Simulation summary

tetragonal LaTi2Ga2 (space group I4/mmm); PBEsol+DMFT; long-time d-shell moment in the paramagnet (maximum over sites) 0.550 μB; instantaneous d-shell moment (maximum over sites) 1.713 μB; quasiparticle mass enhancement factor m*/mb 1.440
orthorhombic Y2NiAg (space group Amm2), shear strain of +4.5% between the [001] and [100] directions; HSE06 (remark: without LO-TO splitting); ω_max(Γ) 191 cm-1
monoclinic InAlCl6 (space group C2), +0.5% (001) biaxial strain; HSE06+D3; theoretical E_gap 5.27 eV
cubic Y6AlGaN2 (space group Fm-3m), shear strain of +6.75% between the [110] and [001] directions; LDA; electronic DOS in a window of about ±0.2 eV centered on the Fermi energy 0.365 states/eV per atom; energy relative to the unstrained structure 19.15 meV per atom; τ_shear 4.468 GPa